When Al2LiNaSe4 (space group C2221) is calculated with PET-OMat-S (machine-learned potential), the heat of formation is -1.04 eV atom⁻¹.

We ran r²SCAN on lead(II) oxide (PbO) (space group Pmn21) (remark: doubtful: it includes the strain energy of another functional's geometry) and found that its heat of formation is -1.23 eV atom⁻¹. Experiment gives PbO (phase not stated) a formation enthalpy of -220.5 kJ/mol (298 K).

When InAu (space group P4/mmm) is calculated with PET-OMat-S (machine-learned potential), the heat of formation is -0.13 eV atom⁻¹. Measurements on InAu (phase not stated) find a formation enthalpy of -10.8 kcal/mol (298.15 K).

We ran SevenNet-0 (machine-learned potential) on WP2 (space group C2/m) and found that its heat of formation is -0.46 eV atom⁻¹.

We ran r²SCAN on ZrTa2Ge3 (space group P-3m1) (remark: doubtful: it includes the strain energy of another functional's geometry) and found that its heat of formation is -0.24 eV atom⁻¹.

We ran PET-OMat-S (machine-learned potential) on SrMnP2 (space group P4/nmm) (remark: not the ground state) and found that its heat of formation is -0.72 eV atom⁻¹.

We ran PBEsol on K2VNbO6 (space group P4/mmm) and found that its heat of formation is -2.41 eV atom⁻¹.

When ordered GaP0.75As0.25 (space group Amm2) is calculated with PBE, the heat of formation is -0.40 eV atom⁻¹.

We ran PBE+D3(BJ) on Sc2Se2Te (space group R3m) and found that its heat of formation is -1.50 eV atom⁻¹.

We ran r²SCAN on BiTlTeSe (space group C2/m) (remark: doubtful: it includes the strain energy of another functional's geometry) and found that its heat of formation is -0.41 eV atom⁻¹.

We ran PBEsol on Al4Au3Ag3La2 (space group Amm2) (remark: doubtful: it includes the strain energy of another functional's geometry) and found that its heat of formation is -0.54 eV atom⁻¹.

When Au4Ag (space group R-3m) is calculated with RPBE, the heat of formation is -0.02 eV atom⁻¹.

We ran TPSS on VSeTe (space group P-3m1) (remark: doubtful: it includes the strain energy of another functional's geometry) and found that its heat of formation is -0.51 eV atom⁻¹.

When In5Co2Zr4 (space group P2/m) is calculated with PBE, the heat of formation is -0.36 eV atom⁻¹.

When cubic lead titanate (started as Pmmm) is calculated with r²SCAN, the heat of formation is -2.56 eV atom⁻¹. In the lab, PbTiO3 (distorted CaTiO3 type, P4mm) shows a formation enthalpy of -286.5 kcal/mol (298 K).

When Fe4LaSb12 (space group Im-3) is calculated with SevenNet-0 (machine-learned potential), the heat of formation is -0.25 eV atom⁻¹.

We ran PBEsol on SnAl3Ni4 (space group Im-3m) and found that its heat of formation is -0.50 eV atom⁻¹.

When MoReO6 (space group P21/m) is calculated with PBE, the heat of formation is -1.77 eV atom⁻¹.

When WTa2C3 (space group I4/mmm) is calculated with optB88-vdW (remark: doubtful: it includes the strain energy of another functional's geometry), the heat of formation is -0.39 eV atom⁻¹.

When TiZrSr2O6 (space group I4/m) is calculated with PBE, the heat of formation is -3.23 eV atom⁻¹.

We ran LDA on scheelite-type BaMoO4 (space group I41/a) (remark: doubtful: it includes the strain energy of another functional's geometry) and found that its heat of formation is -2.86 eV atom⁻¹. Measurements on it find a formation enthalpy of -370 kcal/mol (298 K).

When Mo2N (space group R-3m) is calculated with LDA (remark: doubtful: it includes the strain energy of another functional's geometry), the heat of formation is -0.53 eV atom⁻¹. In the lab, Mo2N (phase not stated) shows a formation enthalpy of -19.5 kcal/mol (298 K).

When CoNiPAs (space group Pmm2) is calculated with PET-OMat-S (machine-learned potential), the heat of formation is -0.35 eV atom⁻¹.

We ran PBE+D3(BJ) on TiSSe (space group P63mc) and found that its heat of formation is -1.14 eV atom⁻¹.